First-principles data

perovskite calcium stannate, vacant Ca site (VCa)
functional: r2SCAN with HSE06 band edges
remark: further charges may be stable
number of singly occupied orbitals in the +2 charge state: 0.00
number of singly occupied orbitals in the -1 charge state: 1
number of singly occupied orbitals in the -2 charge state: 0.00

gallium(III) sulfide (Ga₂S₃) (Imm2), O at the S position (OS), 2a site at (0, 0, 0.24)
functional: r2SCAN with HSE06 band edges
number of singly occupied orbitals in the +1 charge state: 1
number of singly occupied orbitals in the 0 charge state: 0.00
number of singly occupied orbitals in the -2 charge state: 0.00